First-principles data

According to EAM (force field), Mo3Al in No. 63 (remark: without LO-TO splitting) has a highest phonon wavenumber at q = 0 (without LO–TO splitting) of 301 cm-1.
According to GGA-PBEsol, V2MoCr in No. 225 (+1.5% axial strain along [110] at fixed cross-section) (remark: without LO-TO splitting) has a highest phonon wavenumber at q = 0 (without LO–TO splitting) of 301 cm-1.
According to GGA-PBEsol, GdAgO2 in R-3m (remark: without LO-TO splitting) has a highest phonon wavenumber at q = 0 (without LO–TO splitting) of 599 cm-1.
According to HISS+SOC, TaPd2 in Cmcm (remark: doubtful; without LO-TO splitting) has a highest phonon wavenumber at q = 0 (without LO–TO splitting) of 232 cm-1.
According to PET-MAD-S 1.6 (machine-learned potential), NaIrTe2 in No. 160 (remark: without LO-TO splitting) has a highest phonon wavenumber at q = 0 (without LO–TO splitting) of 170 cm-1.
At the HSE06 hybrid DFT level, Cd3Se2Te in No. 156 (biaxial ε_∥ = +1.5%, (0001) plane) (remark: without LO-TO splitting) shows a highest phonon wavenumber at q = 0 (without LO–TO splitting) of 192 cm-1.
According to r2SCAN meta-GGA, Be3N2 in P63/mmc (remark: without LO-TO splitting) has a highest phonon wavenumber at q = 0 (without LO–TO splitting) of 1124 cm-1.
According to r2SCAN meta-GGA, Ca2Cu4Te3Se in Cm (at 3 GPa) (remark: without LO-TO splitting) has a highest phonon wavenumber at q = 0 (without LO–TO splitting) of 222 cm-1.
According to GGA-PBEsol, RbMgTlF4 in No. 107 (lattice fixed to that of KMgTlF4) (remark: without LO-TO splitting) has a highest phonon wavenumber at q = 0 (without LO–TO splitting) of 456 cm-1.
According to HSE06 hybrid DFT, Sc2HfS4 in No. 65 (remark: without LO-TO splitting) has a highest phonon wavenumber at q = 0 (without LO–TO splitting) of 352 cm-1.
At the r2SCAN meta-GGA level, Sn5Si2C in No. 156 (remark: without LO-TO splitting) shows a highest phonon wavenumber at q = 0 (without LO–TO splitting) of 688 cm-1.
According to GGA-PBEsol, InAgSeTe in R-3m (remark: without LO-TO splitting) has a highest phonon wavenumber at q = 0 (without LO–TO splitting) of 176 cm-1.